First-principles data

Al on the Si site paired with H at an interstitial site in N2OSi2 (space group No. 36) (charge +1, spin 1/2, about C1 symmetry, nucleus: N with 3 Si at 1.72 to 1.76 Å, 2.76 Å from the atom with the most spin) was studied in r2SCAN on HSE06 geometries (remark: in a test radical the isotropic part was over 25% off the all-electron value), where its isotropic ¹⁴N hfcc equals 5.49 MHz and its dipolar hyperfine coupling T of ¹⁴N (A∥ = A_iso + 2T) equals 3.08 MHz.
Tc on the Hf site in monoclinic HfO2 (total magnetic moment 2 μB for q = +1 and 3 μB for q = 0) was studied in HSE06 hybrid DFT (remark: such energies were too low in their lab check), where its classical (Franck-Condon) emission energy for radiative electron capture at charge +1 equals 2.22 eV and its vertical photoionization energy for electron emission from charge state 0 equals 5.12 eV.
Within HSE06 (partly with r2SCAN force constants) + T-matrix and Boltzmann transport, N on O's site in β-Ga2O3 (space group C2/m) (threefold (two tetrahedral Ga neighbors) O site, charge +1, N relaxed off the site, no free-carrier scattering, 1e20 defects/cm³, axes b < c < a) (remark: the same calculation in r2SCAN missed its lab check on dopants that give free carriers; the defect's scattering is probably a little low) is found to have an a-axis phonon thermal conductivity at 300 K of 11.4 W m⁻¹ K⁻¹, a κL along b at 300 K of 17.7 W m⁻¹ K⁻¹ and a κ_lat normal to the ab plane at 300 K of 15.2 W m⁻¹ K⁻¹.
Within r2SCAN+rVV10, anatase TiO2 (110) (bulk I41/amd, free-standing slab, 18 cation layers) (pristine surface) (remark: not checked against measurements) is found to have a d_1,2 (cation layers numbered from the surface, mean of both surfaces) of 0.777 Å, a d_2,3 (cation layers numbered from the surface, mean of both surfaces) of 1.665 Å, a d_3,4 (cation layers numbered from the surface, mean of both surfaces) of 1.134 Å, a d_4,5 (cation layers numbered from the surface, mean of both surfaces) of 1.470 Å, a d_5,6 (cation layers numbered from the surface, mean of both surfaces) of 1.244 Å and a d_6,7 (cation layers numbered from the surface, mean of both surfaces) of 1.401 Å.
B migration by the interstitial mechanism in OsAl (space group Pm-3m) (under 1 bar each of B2H6 and H2, as if the solution stayed dilute and no compound formed) was studied in r2SCAN + harmonic transition-state theory (remark: not checked against measurements), where its log10 permeability in atoms/(m·s) at 100 °C equals -9.1 and its log10 permeability in atoms/(m·s) at 400 °C equals 7.7.
the Σ77 (645)[11-2] symmetric tilt grain boundary in fcc Rh was studied in PBEsol + Landauer transport (remark: the same calculation in r2SCAN missed its lab check), where its AR equals 0.327 fΩ m², its ⟨R⟩, average electron reflection probability equals 42.0 % and its specific Landauer conductance (per unit area) equals 1.287 ×10¹⁵ S/m².
Within r2SCAN+rVV10//rev-vdW-DF2, the reaction CCHC* → CCC* + H* on Al-terminated Al3Ta(110) (remark: not checked against measurements) is found to have a ΔE_rxn (species adsorbed separately) of -0.03 eV.
polar orthorhombic Hf0.5Zr0.5O2 (space group 29) with a cation-site Ge fraction of 6.25% ((111) film, biaxial strain ε = 0%, one quasi-random cation arrangement in a Hf15Zr15Ge2O64 cell) was studied in DFT-LDA (remark: not checked against measurements), where its lattice parameter a equals 5.221 Å, its b-axis lattice constant equals 4.968 Å and its c lattice parameter equals 4.996 Å.
the gas-phase reaction W(O)Me4 → W(O)Me3 + Me was studied in r2SCAN-D4//PBE0-D3(BJ), where its DH_298 (bond dissociation enthalpy) equals 177.6 kJ mol⁻¹.
Within r2SCAN meta-GGA, an O self-interstitial paired with an O self-interstitial in InGaZnO4 (indium gallium zinc oxide) (space group No. 10) (ordered cations, ground-state configuration in each charge state) (remark: not checked against measurements) is found to have a trace of the relaxation volume tensor for q = -2, EF at the VBM of 14.6 Å³, a relaxation volume of the defect with charge -2, electron chemical potential at the CBM of 8.2 Å³, a sensitivity of the defect formation energy to biaxial tensile strain in the (001) plane, charge state -2, electron chemical potential at the VBM of -312 meV/% and a formation energy change per unit tensile strain under [100] uniaxial stress, q = -2, EF at the valence band maximum of -94 meV/%.
the reaction MoOCl4* → MoOCl3* + Cl* on Si-terminated tetragonal MoSi2(112) was studied in r2SCAN+rVV10//rev-vdW-DF2 (remark: the same calculation in rev-vdW-DF2 missed its lab check; the surface itself rearranges; the barrier may be too low, as DFT didn't follow the whole path; it probably has a faster way to split), where its Ea from the adsorbed reactant equals 0.17 eV and its transition-state energy relative to the gas-phase reactant equals -3.10 eV.
Ru(0001) under 1.5% of biaxial compression was studied in DFT (PBEsol), where its work function equals 5.25 eV.
An O atom (bonded to 4 In; 2.66 Å from the defect) at an O vacancy holding two H (charge +2; as one H on metal and a hydroxyl; the missing O was bonded to 3 In; nearest metals In at 2.1 Å, In at 2.1 Å, In at 2.3 Å, In at 3.4 Å and In at 3.6 Å) in indium zinc oxide (amorphous, 5 In per 1 Zn) was studied in r2SCAN meta-GGA (remark: such values missed their lab check; a learned potential made the glass; includes a lasting rearrangement of the glass), where its ¹⁷O quadrupolar coupling constant C_Q equals -1.86 MHz and its EFG tensor asymmetry equals 0.32.
Within detailed balance with unit sticking on optB88-vdW//rev-vdW-DF2, AlCpCl2 adsorbed on Al/Sc-terminated Al3Sc(111) (remark: the same calculation in rev-vdW-DF2 missed its lab check on binding energies; some starts fell apart, so it may be short-lived) is found to have a log10 k_des (s⁻¹) at 200 °C of -4.3, a log10 k_des (s⁻¹) at 300 °C of -0.6 and a log10 k_des (s⁻¹) at 400 °C of 2.0.
Within rev-vdW-DF2, SiCl2SiCl3 adsorbed on Co/Si-terminated CoSi2(110) (remark: this method missed its lab check) is found to have a ΔEf (vs. HCl(g), SiH4(g), H2(g)) of -5.44 eV.
Within PBE0-D3(BJ)//ωB97X-D3(BJ), the product complex of the gas-phase protolysis Ir(MeCp)(cod) + HI → Ir(cod)I + MeCpH (singlet; MeCpH: 1-methylcyclopentadiene, cod: 1,5-cyclooctadiene) (remark: not checked against measurements) is found to have a relative enthalpy ΔH at 298 K (isolated reactants taken as zero) of -60.1 kJ mol⁻¹.
Within ωB97M-V/SMD//B3LYP-D4, the aqueous cleavage of the Al-O bond of Al(OH)2(H2O)-OAl(OH)2(H2O) (a cluster model of Al2O3) by HCl (3 further explicit waters, etchant at 1 mol/L, its parts already together, a path on which the metal first binds the new group) (remark: this method missed its lab check; includes the metal's uptake of water; the metal may hold too few waters; forms with a further bridge, which can be much lower, were left out) is found to have a reactant-complex free energy at 25 °C, referenced to the free reactants of -57.8 kJ mol⁻¹, a ΔG_TS1 relative to the sum of the isolated reactants (Al–Cl bond making, T = 25 °C) of -10.4 kJ mol⁻¹, a relative free energy of the pre-cleavage intermediate carrying a new non-aqua ligand on the metal (25 °C, sum of isolated reactants set to zero) of -39.0 kJ mol⁻¹, a Gibbs free energy of TS2 (Al–O bond cleavage) relative to the separated reactants at 25 °C of 4.2 kJ mol⁻¹ and a relative Gibbs energy of the post-reaction complex (25 °C, separated reactants as zero) of -16.0 kJ mol⁻¹.
Within PBE0-D3(BJ), the gas-phase reaction Si(NHEt)(NMe2)3 → Si(NMe2)3 + NHEt is found to have a Si-N bond length to the leaving ligand in the reactant of 1.716 Å, a total bond order to the leaving ligand (Wiberg-Mayer analysis) of 0.83, a relaxed force constant of the bond that breaks of 409 N/m, a sum of Bader atomic charges over the leaving ligand in the reactant of -0.78 e and a vertical electronic dissociation energy (unrelaxed fragments) of 448 kJ mol⁻¹.
Within PBE0-D3(BJ)/SMD//B3LYP-D4, the aqueous cleavage of the Si-H bond of Si(OSiH3)3-H (a cluster model of silicon's native oxide) by HF with HCl (extra explicit H2O: 3, etchant: 1 mol/L, preassociated, mechanism: associative) (remark: this method missed its lab check) is found to have a reactant-complex free energy at 25 °C, referenced to the free reactants of 36.7 kJ mol⁻¹, a first transition-state Gibbs energy referenced to infinitely separated reactants (silicon–fluorine bond formation and 3 hydrogen transfers, 25 °C) of 79.3 kJ mol⁻¹, a free energy ΔG of the reaction intermediate referenced to infinitely separated reactants (adduct, 25 °C) of 52.3 kJ mol⁻¹, a free energy of the second transition state (Si–H bond breaking and hydrogen transfer) with respect to the isolated reactants at 25 °C of 97.2 kJ mol⁻¹ and a relative Gibbs energy of the post-reaction complex (25 °C, separated reactants as zero) of -58.3 kJ mol⁻¹.
Within PBE0-D3(BJ)//ωB97X-D3(BJ), gaseous ZrBr3 (name: zirconium tribromide) (remark: not checked against measurements) is found to have an adiabatic IP of 7.62 eV and a vertical electron affinity (VEA) of 1.27 eV.
Pca2_1 ZrO2:(La,Si) with 6.25% La and 3.12% Si on the cation sublattice and 1.56% charge-compensating V_O on the O sublattice (fully relaxed, one Zr29La2SiO63 special quasirandom structure (SQS), single-domain, x_1 along the long axis and x_3 along P, with P referenced to fluorite) was studied in HSE06 hybrid DFT (remark: not checked against measurements; the polar phase is strongly distorted; uncertain, as one strain is very soft), where its piezoelectric charge coefficient (d33) equals -1.0 pm/V, its piezoelectric charge coefficient (d31) equals -5.4 pm/V, its piezoelectric charge coefficient (d32) equals -3.3 pm/V, its piezoelectric charge coefficient (d15) equals 8.6 pm/V and its piezoelectric charge coefficient (d24) equals 24.7 pm/V.
Within r2SCAN meta-GGA, one added water molecule (whole or as two hydroxyls) in amorphous In-Ga-Zn oxide (In:Ga:Zn = 2:1:3) (at a site beside a void where it rests at charge 0 as two hydroxyls, with O bonded to Zn at 2.03 Å, Zn at 2.23 Å, In at 2.27 Å, and O bonded to Ga at 1.89 Å, Zn at 1.99 Å, Zn at 2.20 Å) (remark: a learned potential made the glass; not checked against measurements, and a related check on crystals missed; one site in one model; includes a lasting rearrangement of the glass) is found to have an energy of two hydroxyls relative to the intact molecule of -1.52 eV.
Within ωB97M-V//r2SCAN+rVV10, H2O(ads) on bare monoclinic-phase ZrO2(-111) (coverage 0.75 per nm², reacted: split into OH (on Zr) and H (on O), 1 O-H bond opened) (remark: other products may be lower) is found to have an energy change on reactive adsorption of the gas-phase molecule (negative if exothermic) of -1.55 eV.
Within transition-state theory on HSE06-D3(BJ)//r2SCAN+rVV10, the reaction O-H* + Ru(tmm)(CO)3 → O-Ru(CO)3(tmm·H)* (Ru(tmm)(CO)3 = tricarbonyl(trimethylenemethane)ruthenium) at a full inhibitor layer of acetic acid (bound by AcOH + OH* → C2H3O2* + H2O; 3.9 per nm²), less one molecule per cell, on amorphous Ta2O5 surface with an OH density of 4.7 nm⁻² (surface cell area 1.27 nm², p = 10 Pa) (remark: not checked against measurements; one patch of a glass that a learned potential made; the product can fall back, so it assumes a further step that takes 1 s; the slab has a lower form; with estimated vibrations) is found to have a log10 of net reaction events per site per second at 150 °C, disregarding competing reactions of -6.1, a log10 of net reaction events per site per second at 250 °C, disregarding competing reactions of -7.3 and a log10 of net reaction events per site per second at 350 °C, disregarding competing reactions of -8.4.
Within r2SCAN-D4//PBE0-D3(BJ), the gas-phase reaction Al(C2H5)2Br → Al(C2H5)Br + C2H5 (remark: not checked against measurements) is found to have a ΔH_rxn at 298 K of 288.0 kJ mol⁻¹.
Within ωB97M(2)//PBE0-D3(BJ), the gas-phase reaction Hf(NCO)4 → Hf(NCO)3 + NCO (remark: not checked against measurements) is found to have a DH_298 (bond dissociation enthalpy) of 532.1 kJ mol⁻¹.
a single Au adatom on Au(111) under 1.5% of biaxial compression was studied in DFT (PBEsol) (remark: the same calculation in r2SCAN+rVV10 missed its lab check on metal adatoms), where its Eb of the adatom relative to the free atom (negative = bound) equals -2.756 eV.
Within RPBE//r2SCAN+rVV10, the reaction Fe* + 2 Cl* + Hacac(g) → Fe vacancy + FeCl(acac)(g) + HCl(g) at a top Fe atom (originally bonded to 5 Cl) on FeCl2 (10-14) (simulation cell with a 1.50 nm² cross-section parallel to the surface) (remark: r2SCAN+rVV10 missed its lab check on which materials etch; includes a rearrangement of the surface; its electronic state is in doubt; the vacancy's form may be peculiar to r2SCAN+rVV10) is found to have a ΔE_rxn per atom removed (overall reaction) of 0.08 eV.
Within CCSD(T)//ωB97X-D3(BJ), the gas-phase dissociation InMe2Cl → InMe2 + Cl (remark: not checked against measurements) is found to have a bond dissociation energy (BDE) at 0 K of 4.32 eV.
the reaction HMe-amd* → Me-amd* + H* on Al/Ni-terminated NiAl(110) (HMe-amd: N,N'-dimethylacetamidine, Me-amd: N,N'-dimethylacetamidinate) was studied in r2SCAN+rVV10//rev-vdW-DF2 (remark: not checked against measurements), where its ΔE_rxn (species adsorbed separately) equals -0.32 eV.
(dimethylamino)trimethylsilane adsorbed on Si0.5Ge0.5(100)-(2×1) with the dangling bond of each dimer atom saturated by one H (surface cell area 1.22 nm², p = 10 Pa) was studied in transition-state theory on ωB97M-V//r2SCAN+rVV10 (remark: not checked against measurements; one random arrangement of the alloy), where its log10 θ_mol,eq (fractional, non-reactive) at 250 °C equals -8.4.
Within HSE06 hybrid DFT, an O atom (bonded to 3 Al at 1.79 to 1.90 Å; 3.4 Å from the defect's centre; 3.8 Å into the amorphous Al2O3 from the interface) at an O vacancy (charge +2; 4.4 Å into the amorphous Al2O3 from the interface) in a stack of all-amorphous Al2O3-on-SiO2 stack (remark: one small model of the interface; includes a wider rearrangement of the stack) is found to have a ground-state O partial charge from intrinsic atomic orbitals of -0.90 e.